DFT results

Task: estimate the LAK result for hexagonal Sr-Li-Al-Sn compound Sr2Li2AlSn in P6_3mc (remark: doubtful: it includes the strain energy of another functional's geometry).
Answer: energy relative to the composition-weighted average of SrLiSn and SrLiAl in their P63/mmc forms -7.631 meV/atom